Simulation summary

crystal	symmetry	case	functional	remark	result
WCd$_2$ZnN$_4$	Pc	(001) biaxial strain, ε$_∥$ = +1.5%, ε$_⊥$ = 0	GGA-PBEsol	-	theoretical direct band gap 1.459 eV
Ge$_2$SiCN$_4$O$_2$	P1	-	MACE-MPA-0 (machine-learned potential)	-	volume per atom 11.6 A^3/atom
ZrHf$_2$S$_4$Se$_2$	-	nanosheet, uniaxial Δa/a$_0$ = +3.2%, with a the shortest lattice vector	HSE06@PBE	-	theoretical VBM–CBM gap 2.04 eV
Re$_3$WB$_8$	Imm2	(001) plane strained biaxially by +2.4%	GGA-PBEsol	-	unit-cell edge length a 2.960 Å; lattice parameter b 15.41 Å; length of lattice vector c 4.956 Å; mass density 12.18 g cm⁻³; nearest-neighbor distance averaged over all atoms 1.966 Å; shortest center-to-vertex distance in the Re coordination polyhedron 2.263 Å
Zr$_2$HfGeS$_8$	Pmm2	-	MACE-MPA-0 (machine-learned potential)	doubtful: it relaxed to a cell whose proportions differ from the given one's by over 8%; without LO-TO splitting	top zone-centre optical mode 360 cm-1
GeS	Fm-3m	on the lattice of GeSe	LDA	-	Voigt–Reuss–Hill shear modulus 43.18 GPa; Young's modulus E in the Hill approximation 98.51 GPa; elastic stiffness coefficient c$_{11}$ 125.5 GPa; elastic stiffness coefficient c$_{12}$ 5.78 GPa; elastic stiffness coefficient c$_{44}$ 34.63 GPa; Voigt-Reuss-Hill Poisson ratio ν$_{VRH}$ 0.141
Sc2O3	R-3c	-	rigid-ion Morse (force field)	-	lowest Γ-point phonon frequency excluding acoustic modes (imaginary reported as negative) 257.9 cm-1
ScGaCu$_2$O$_4$	P$\bar{3}$m1	keeping the Cu$_2$GaAlO$_4$ lattice	HSE	-	theoretical VBM–CBM gap 3.07 eV
ordered Zr$_{0.5}$Ti$_{0.5}$O$_2$	Cm	(010) plane strained biaxially by +2.4%	rigid-ion Morse (force field)	-	volume per atom 14.1 A^3/atom
VTi$_3$O$_8$	P$\bar{4}$m2	uniaxial strain ε = +1.6% along [001]	LDA+U	-	net magnetization 0.08 Bohr magnetons per atom
Sn$_5$MgO$_6$	Pm	at 7.5 GPa	r2SCAN+D3(BJ)	doubtful	hole eff. mass (directional harmonic avg.) 0.752 m₀
GaNi$_2$Sb	Pmn2$_1$	(001) plane strained biaxially by +2.4%	GGA-PBE	-	volume per atom 15.9 A^3/atom
Al$_2$IrMn	P4/mmm	-	GGA-PBEsol	-	formation energy -0.57 eV per atom
ScYAl$_2$O$_6$	P3m1	-	GGA-PBE	-	volume per atom 11.1 A^3/atom
ordered HgS$_{0.25}$Se$_{0.75}$	P3m1	(0001) plane strained biaxially by +1.2%	Stillinger-Weber (force field)	-	elastic strain energy 2.218 meV per atom; average in-plane normal stress (+ tensile, − compressive) 1.078 GPa
PbCd$_3$S$_3$Se	P3m1	-	GGA-PBEsol	-	volume per atom 27.6 A^3/atom
InSe	-	nanosheet, +0.75% in-plane biaxial strain	HSE06@PBE	-	ionization potential 6.38 eV
TaLaO$_2$S$_2$	R$\bar{3}$m	-	SevenNet-0 (machine-learned potential)	-	lowest Γ-point phonon frequency excluding acoustic modes (imaginary reported as negative) -92.13 cm-1
β-Sn$_3$N$_4$	-	-	MACE-MPA-0+D3(BJ) (machine-learned potential)	without LO-TO splitting	top zone-centre optical mode 730 cm-1
ordered Hf$_{0.5}$Zr$_{0.5}$Se$_2$	P2$_1$/m	-	HSE06@PBE	-	theoretical VBM–CBM gap 1.27 eV
AlZn$_2$CuSe$_4$	I$\bar{4}$2m	-	GGA-PBE	-	lowest Γ-point phonon frequency excluding acoustic modes (imaginary reported as negative) 63.10 cm-1
CoFe$_4$	Fmmm	+6.75% [100]/[010] shear strain	GGA-PBEsol	-	net magnetization 2.19 Bohr magnetons per atom
ZrAl$_2$SrO$_6$	P4/mmm	-	MACE-MPA-0+D3(BJ) (machine-learned potential)	-	formation energy -3.16 eV per atom
RuZrSr$_3$O$_7$	I4mm	-	HSE	-	theoretical VBM–CBM gap 0.00 eV